SnGeSeTe (P4mm), at 1.5 GPa by PBEsol → lattice constant a 4.156 Å, lattice parameter c 6.083 Å, density 6.290 g/cm^3, nearest-neighbor distance averaged over all atoms 2.759 Å, smallest first-neighbour distance of germanium 2.567 Å, longest Ge–neighbour distance in the first coordination sphere 2.567 Å
orthorhombic Pd1 Si1 Y2 (Amm2, no. 38) by WC (remark: doubtful: the cell isn't fully relaxed) → density of electronic states g(E) within roughly 0.2 eV on either side of the Fermi level 1.099 states/eV per atom, average electron speed at the Fermi level 2.277 10⁵ m/s
monoclinic Al2 Hf1 Mg1 N4 (P2/m, no. 10) by PET-OMAD-S (machine-learned potential) → volume 9.6 Å³ per atom
tetragonal Ge1 Mg4 Sn1 (P4/mmm, no. 123) by WC → calculated energy band gap 0.00 eV